DFT results

Ba2Pd6GaP (R-3m)
functional: r2SCAN
optical dielectric constant (real part, 633 nm): 2.9
imaginary part of the dielectric function at 633 nm: 16

MgTiCu4Al2 (P4/mmm)
functional: r2SCAN
optical dielectric constant (real part, 633 nm): 0.36
imaginary part of the dielectric function at 633 nm: 18

AcPd2Al3 (P6/mmm)
functional: r2SCAN
optical dielectric constant (real part, 633 nm): -4.1
imaginary part of the dielectric function at 633 nm: 22

Ca3Zn8Sn3 (Immm)
functional: r2SCAN
optical dielectric constant (real part, 633 nm): -9.7
imaginary part of the dielectric function at 633 nm: 22

Sc4PdZn2In (R-3m)
functional: r2SCAN
optical dielectric constant (real part, 633 nm): 0.90
imaginary part of the dielectric function at 633 nm: 15

Y2Ru3Pd (R-3m)
functional: r2SCAN
optical dielectric constant (real part, 633 nm): -10
imaginary part of the dielectric function at 633 nm: 34

Rb2CdPuO6 (Fm-3m)
functional: r2SCAN
optical dielectric constant (real part, 633 nm): 5.3
imaginary part of the dielectric function at 633 nm: 0.40

MgCuAl4 (Cmcm)
functional: r2SCAN
optical dielectric constant (real part, 633 nm): -15
imaginary part of the dielectric function at 633 nm: 37

Ti3SiN (Cmcm)
functional: r2SCAN
optical dielectric constant (real part, 633 nm): -0.29
imaginary part of the dielectric function at 633 nm: 18

Sc5Mg2Pd2Ag (P4/mbm)
functional: r2SCAN
optical dielectric constant (real part, 633 nm): -4.3
imaginary part of the dielectric function at 633 nm: 16

TmNiGa (Pnma)
functional: r2SCAN
optical dielectric constant (real part, 633 nm): -3.2
imaginary part of the dielectric function at 633 nm: 19

Ca2NiIrSn4 (Amm2)
functional: r2SCAN
optical dielectric constant (real part, 633 nm): 1.1
imaginary part of the dielectric function at 633 nm: 16

Mg4Zn3In (P4/mmm)
functional: r2SCAN
optical dielectric constant (real part, 633 nm): -19
imaginary part of the dielectric function at 633 nm: 9.2

Ca3Ni6Zn2 (Im-3m)
functional: r2SCAN
optical dielectric constant (real part, 633 nm): -2.1
imaginary part of the dielectric function at 633 nm: 21

ScHfTe4 (P2/m)
functional: r2SCAN+rVV10
optical dielectric constant (real part, 633 nm): 5.0
imaginary part of the dielectric function at 633 nm: 14

Pt2Ag4Au3 (C2/m)
functional: r2SCAN
optical dielectric constant (real part, 633 nm): -9.6
imaginary part of the dielectric function at 633 nm: 15

Ti3Nb2Mo3 (Immm)
functional: r2SCAN
optical dielectric constant (real part, 633 nm): -3.6
imaginary part of the dielectric function at 633 nm: 27

Mg2AuZn (P4/mmm)
functional: r2SCAN
optical dielectric constant (real part, 633 nm): -31
imaginary part of the dielectric function at 633 nm: 12

Ti2CoGa3 (P63/mmc)
functional: r2SCAN
optical dielectric constant (real part, 633 nm): 6.5
imaginary part of the dielectric function at 633 nm: 25

Ba2Pt4Sn3Bi (P-4m2)
functional: r2SCAN
optical dielectric constant (real part, 633 nm): -8.9
imaginary part of the dielectric function at 633 nm: 15

Y3PdAg2 (P4/mmm)
functional: r2SCAN
optical dielectric constant (real part, 633 nm): -3.5
imaginary part of the dielectric function at 633 nm: 6.0

NbMoCr4 (F-43m)
functional: r2SCAN
optical dielectric constant (real part, 633 nm): 7.1
imaginary part of the dielectric function at 633 nm: 45

Ag2GaAl6 (Immm)
functional: r2SCAN
optical dielectric constant (real part, 633 nm): -31
imaginary part of the dielectric function at 633 nm: 27

TiSbTe4 (C2/m)
functional: r2SCAN+rVV10
optical dielectric constant (real part, 633 nm): 5.7
imaginary part of the dielectric function at 633 nm: 12